{"compound": "monatomic iodine adsorbed on the (100) facet of CoSi terminated by both Co and Si after uptake of 8.5 chlorine adatoms per square nanometer", "system": "slab cell with a surface area of 1.17 nm²", "method": "RPBE//rev-vdW-DF2", "remark": "the same calculation in rev-vdW-DF2 missed its lab check on clean surfaces; the surface itself rearranges; the layer rearranges into a higher form than its reference, and a lower one may exist", "energy of adsorption (negative = exothermic) [eV]": 0.00, "change in E_ads with respect to the pristine surface (positive = less strongly bound) [eV]": 2.19}
{"compound": "gas-phase protolysis RuCp2 + CH3C(O)OH → Ru(CH3C(O)O)Cp + CpH", "method": "transition-state theory with Eckart tunneling on ωB97M-V//ωB97X-D3(BJ)", "remark": "this method missed its lab check on rates", "log10 per-collision reaction probability (HPL, 100 °C)": -32.9, "log10 per-collision reaction probability (HPL, 200 °C)": -26.9, "log10 per-collision reaction probability (HPL, 300 °C)": -23.0, "log10 per-collision reaction probability (HPL, 400 °C)": -20.3}
{"compound": "amorphous oxide with a metal composition of In:Ga:Zn = 1:1:2", "system": "O atom (bonded to 1 In, 1 Ga and 2 Zn; 3.12 Å from the defect) at an O vacancy holding two H (charge +2; as one H on metal and a hydroxyl; the missing O was bonded to 2 In and 2 Zn; nearest metals Zn at 1.9 Å, In at 2.2 Å, In at 2.5 Å, Zn at 2.6 Å and Ga at 3.3 Å)", "method": "r2SCAN", "remark": "such values missed their lab check; a learned potential made the glass", "¹⁷O quadrupole coupling C_Q (eQV_zz/h) [MHz]": -2.52, "EFG tensor asymmetry": 0.59}
{"compound": "ordered Hf0.5Zr0.5O2", "space_group": "Pc, No. 7", "system": "W_Hf–V_Hf center, polar orthorhombic phase, Hf and Zr in alternate (001) planes, charge -3, spin 1/2, about C1 symmetry, nucleus: Zr with 7 O at 2.04 to 2.27 Å, 3.49 Å from the atom with the most spin", "method": "DD-PBE0 on HSE06 geometries", "remark": "hardly checked against measurements for such a metal; the isotropic part lacks core polarization", "⁹¹Zr dipolar hyperfine term T (A∥ = a_iso + 2T) [MHz]": 0.30}
{"compound": "diamond-cubic Ge", "system": "Ce on Ge's site", "method": "DD-RSH-CAM", "remark": "a charge may not be stable; a further charge may be stable; this method missed its lab check", "maximum stable charge state [e]": 1}
{"compound": "5-atom Ta cluster on β-Si3N4(10-10) with 4.5 NH2 and 4.5 NH per nm²", "system": "lowest in energy among the heaped or upright isomers", "method": "r2SCAN+rVV10", "minimum Ta–Ta distance within the cluster [angstrom]": 2.50, "distance to the nearest surface H atom [angstrom]": 2.09, "cluster charge by Bader (QTAIM) partitioning [e]": 0.41, "ms of the cluster (Hirshfeld, net) [μB]": 0.9, "adhesion energy relative to the free cluster frozen in its supported geometry (positive = bound) [eV]": 4.31}
{"compound": "migration of the cyclic ligand from Ru(cyclo[C(CH2CH2)CHCHCHCH])* onto the Al/Ru-terminated RuAl(110) surface, leaving a bare Ru adatom", "method": "harmonic transition-state theory on rev-vdW-DF2", "remark": "this method missed its lab check on barriers; the saddle has no imaginary mode on a rigid slab; a much lower path may exist; DFT didn't follow the whole path", "lg(k_fwd/s⁻¹) at 200 °C": -2.3, "lg(k_fwd/s⁻¹) at 300 °C": 0.4, "lg(k_fwd/s⁻¹) at 400 °C": 2.4, "lg(k_rev/s⁻¹) at 300 °C, site-normalised, unit coverages": 6.0}
{"compound": "gallium phosphide (GaP)", "system": "Sn–vacancy pair moving on the Ga sublattice, path: the lowest for long-range travel, charge -2", "method": "PBEsol", "remark": "a rival form or path lies close; not checked against measurements", "volume of migration, defined as +∂Em/∂p [Å^3]": 1.1, "strain derivative of the migration barrier for biaxial strain in the (001) plane (tensile positive), minimum over orientations [meV/%]": -68, "biaxial strain sensitivity of the activation energy for migration, (001) plane, tension positive, signed maximum over orientations [meV/%]": 77, "lowest (signed) strain coefficient of the migration energy among orientations, under uniaxial tension along [110] [meV/%]": -35, "upper limit over orientations of the slope of hopping barrier versus tensile strain, uniaxial loading along [110] [meV/%]": 54}
{"compound": "TiC", "space_group": "Fm-3m", "system": "Ga on Ti's site, rich limits set by the pure elements or spontaneous vacancies, ignoring other compounds", "method": "optB86b-vdW on r2SCAN geometries", "remark": "not checked against measurements", "dissolution energy of Ga from bulk Ga (Ti-rich) [eV]": 4.57, "dissolution energy of Ga from bulk Ga (C-rich) [eV]": 3.71}
{"compound": "P on Si's site near the interface of SiO2 on Si0.75Ge0.25(001) strained to Si", "system": "1.1 Å into the amorphous SiO2 from interface 1, at a site bonded to 4 O, Fermi level at the VBM of Si0.75Ge0.25, against black P and Si", "method": "HISS", "remark": "one site in one model; not checked against measurements", "ΔHf (q = +1) [eV]": 2.88, "ΔHf (q = 0) [eV]": 4.97, "ΔHf (q = -1) [eV]": 5.34}
{"compound": "thermal ALD of platinum on the (111) surface of Pt from trimethyl(methylcyclopentadienyl)platinum(IV) and then CH3OH", "system": "doses: 10 Pa for 2 s then 100 Pa for 10 s, with 5 s purges", "method": "a mean-field microkinetic model on optB88-vdW//rev-vdW-DF2 (worse than guessing on published processes)", "remark": "this model missed its lab check; the model has no sink for the precursor's carbon, so any that stays limits growth; no growth of Pt, with solid C favoured; that may be false, as this functional puts deposition too far uphill", "net Pt deposition per ALD cycle at 100 °C [atoms/nm²]": 0.0090, "net Pt deposition per ALD cycle at 200 °C [atoms/nm²]": 0.00, "net Pt deposition per ALD cycle at 300 °C [atoms/nm²]": 0.00, "net Pt deposition per ALD cycle at 400 °C [atoms/nm²]": 0.00}
{"compound": "amorphous In-Ga-Zn oxide (In:Ga:Zn = 10:1:1)", "system": "In atom (bonded to 4 O; to 5 O without the defect; 3.29 Å from the defect) at interstitial H (charge -1; as a hydroxyl; nearest metals In at 2.4 Å, In at 2.5 Å, In at 2.7 Å, In at 2.9 Å and Ga at 3.2 Å)", "method": "r2SCAN", "remark": "not checked against measurements; a learned potential made the glass; it may ionize in a larger cell; metals trap two of the electrons, and in HSE06 such forms are almost never as stable as charge +1; includes a lasting rearrangement of the glass; without the cell's charged background, about 0.2 eV higher per unit of positive charge; with the core hole its sign may differ", "In 1s binding energy shift without final-state effects, relative to the In average in the defect-free film [eV]": 0.79, "initial-state In 1s core-level binding energy shift relative to the same atom in the defect-free structure [eV]": 0.54}
{"compound": "aluminum nitride (AlN)", "system": "C_Al center, charge +2, Cs symmetry, local vibrational mode: the 2nd highest of 3", "method": "r2SCAN", "harmonic wavenumber ν̃ [cm^-1]": 1089, "vibrational frequency in the harmonic approximation with the defect's C labelled as ¹³C rather than ¹²C [cm^-1]": 1060}
{"compound": "*HfH(NH2)Cl2 → *HfH(NH2)Cl + *Cl on the Hf/N-terminated HfN(100) facet", "method": "harmonic transition-state theory on r2SCAN+rVV10//rev-vdW-DF2", "remark": "the same calculation in rev-vdW-DF2 missed its lab check on barriers", "lg(k_fwd/s⁻¹) at 200 °C": 3.2, "lg(k_fwd/s⁻¹) at 300 °C": 4.9, "lg(k_fwd/s⁻¹) at 400 °C": 6.1, "lg(k_rev/s⁻¹) at 300 °C, site-normalised, unit coverages": 9.8}
{"compound": "hydroxyl-terminated wurtzite ZnO(0001) with bridging OH at a surface density of 5.6 nm⁻²", "system": "N atom (bonded to 2 C and Hf; one of 2 alike) of intact adsorbed HfCp(NMe2)3, adsorbed at a surface density of 0.92 × 10¹⁴ per cm²", "method": "PBEsol ΔSCF on r2SCAN+rVV10 geometries", "remark": "not checked against measurements; the slab has an unscreened polarization field; partly dissociated, with a bond stretched by over 18%; a bond of the surface opens", "N 1s binding-energy shift relative to gas-phase HfCp(NMe2)3 (N bonded to 2 C and Hf), averaged over 3 atoms of this kind [eV]": -2.84}
{"compound": "ordered In0.75Al0.25As", "space_group": "P-43m, No. 215", "system": "Pd_i center, alloy with an ordered atomic arrangement", "method": "r2SCAN+rVV10 with HSE06 band edges", "remark": "a lower state may be missing", "ZPL of the conduction-band-to-defect transition (initial charge state +1) [eV]": 0.84, "relaxation energy for electron capture in charge state +1 [eV]": 0.14, "⟨ħω⟩ (e⁻ capture, initial q = +1) [meV]": 24, "classical energy barrier to non-radiative electron capture by the defect in charge state +1 [eV]": 0.90, "free-to-bound emission linewidth at 300 K (electron capture in charge state +1) [eV]": 0.21}
{"compound": "a-SiO2 with 4.1 OH/nm²", "system": "etch step (*O)3Si(OH) + HF(g) + H2O(g) → (*O)2SiF(OH) + *OH + H2O(g) (HF breaking the Si-O back bond, with H2O as the proton's relay), starting geometry around one Si atom: Si-O bonds of 1.60, 1.63, 1.64 and 1.64 Å, in a cell of 1.45 nm²", "method": "transition-state theory on ωB97M-V//r2SCAN+rVV10", "remark": "r2SCAN+rVV10 missed its lab check on barriers; a higher saddle may lie on the way; one patch of a glass that a learned potential made; one site of one small amorphous model; the products lie above the transition state; the surface is metastable, as it has a lower form", "log10 of the unimolecular rate constant in s⁻¹ at 25 °C, adsorbed state to transition state": -4.2, "log10 of the unimolecular rate constant in s⁻¹ at 250 °C, adsorbed state to transition state": 3.0, "log10 of the unimolecular rate constant in s⁻¹ at 600 °C, adsorbed state to transition state": 6.8}
{"compound": "galena (PbS)", "system": "W_Pb center", "method": "r2SCAN+rVV10", "shortest W–S separation, defect charge +4 [angstrom]": 2.40, "Δr(W) from the lattice site, q = +4 [angstrom]": 0.01, "shortest W–S separation, defect charge +3 [angstrom]": 2.47, "Δr(W) from the lattice site, q = +3 [angstrom]": 0.00, "shortest W–S separation, defect charge +2 [angstrom]": 2.49, "Δr(W) from the lattice site, q = +2 [angstrom]": 0.04}
{"compound": "tetragonal TiSrO3", "space_group": "I4/mcm, No. 140", "system": "Mg_Ti–V_O center, charge +1, spin 1/2, on the O site with 4 Sr and 2 Ti at a mean 2.49 Å, about C1 symmetry, nucleus: O with 2 Ti at 1.93 to 2.02 Å and 3 Sr at 2.65 to 2.85 Å, 2.85 Å from the atom with the most spin", "method": "HSE06", "remark": "this charge is never the stable one; some of the distortion may be the host's own", "Np↑ − Np↓ in the atom's PAW sphere [electrons]": 0.029}
{"compound": "W-doped MgZnO2 (Pmc2₁), 12.5% W_Mg, 2.6×10²¹ cm⁻³", "system": "ordered alloy, neutral dopants in a periodic supercell, undoped r2SCAN lattice parameters, without SOC", "method": "HSE06 on r2SCAN geometries", "remark": "not checked against measurements; the host is distorted throughout the cell", "doping-induced shift of the lowest level of the split valence band edge (minority spin) [eV]": -0.518, "minority-spin spectral weight carried by the lowest level arising from the splitting of the valence band maximum (VBM) [%]": 10, "doping-induced energy shift of the second-lowest VBM sublevel, minority spin [eV]": -0.353, "spectral weight of the 2nd-lowest sublevel of the split VB edge for minority spin [%]": 16, "third-lowest split VBM level, shift on doping, minority spin [eV]": 0.072, "spectral weight of the 3rd-lowest sublevel of the split valence band maximum, minority-spin channel [%]": 43}
{"compound": "Ta(NtBu)(NEt2)3 adsorbed on bare GaN(10-10)", "system": "non-dissociative adsorption, θ = 0.55 nm⁻²", "method": "r2SCAN+rVV10", "remark": "partly dissociated, with a bond stretched by over 18%", "Bader charge on the adsorbate (net, positive for electron loss) [e]": 0.13, "vacuum-level change caused by the adsorbate [eV]": -1.05}
{"compound": "rhombohedral perovskite AlLaO3", "system": "Ti_La center", "method": "r2SCAN with HSE06 band edges", "remark": "this method missed its lab check on levels", "ZPL (h⁺ capture at q = 0) [eV]": 2.70, "reorganisation energy λ for hole capture by a centre of charge 0 [eV]": 1.03, "average vibrational quantum for hole capture by a center of charge 0 [meV]": 64, "lower bound on the HR factor for hole capture at charge 0": 16.1, "classical barrier for nonradiative hole capture in charge state 0 [eV]": 0.68, "luminescence band width at 300 K for capture of a hole by the defect with charge 0 [eV]": 0.66}
{"compound": "single Ni adatom at a triangular-microfacet step edge (B step) on the (111) face of Rh", "method": "transition-state theory on RPBE with PBEsol's prefactor", "remark": "the same calculation in r2SCAN+rVV10 missed its lab check on barriers; only a scale, as the barrier is under 3 kT", "rate constant k(400 °C) per path for terrace hops [s⁻¹]": 1.6e+11}
{"compound": "monoclinic ZrO2", "space_group": "P2_1/c, No. 14", "system": "Pd_Zr center, charge +1, spin 1/2, about C1 symmetry, nucleus: O with 3 Zr at 2.03 to 2.18 Å, 2.99 Å from the atom with the most spin", "method": "HSE06", "remark": "a lower, rearranged state exists", "Np↑ − Np↓ in the atom's PAW sphere [electrons]": 0.020}